DFT results

optB88-vdW//rev-vdW-DF2 gives cyclo[CH(SiI3)CHCHCHCH] adsorbed on Si-terminated C49-TiSi2(021) (axes a < c < b) (remark: the same calculation in rev-vdW-DF2 missed its lab check on binding energies) a harmonic Gibbs free energy of adsorption at 10 Pa and 200 °C of 0.16 eV, a harmonic Gibbs free energy of adsorption at 10 Pa and 300 °C of 0.49 eV and a harmonic Gibbs free energy of adsorption at 10 Pa and 400 °C of 0.81 eV.

r²SCAN+rVV10//rev-vdW-DF2 gives Mo(CH2CHCH2)Cp(CO)2 adsorbed on Mo(111) (remark: the same calculation in rev-vdW-DF2 missed its lab check on binding energies; some starts fell apart, so it may be short-lived) a harmonic Gibbs free energy of adsorption at 10 Pa and 200 °C of -3.07 eV, a harmonic Gibbs free energy of adsorption at 10 Pa and 300 °C of -2.73 eV and a harmonic Gibbs free energy of adsorption at 10 Pa and 400 °C of -2.40 eV.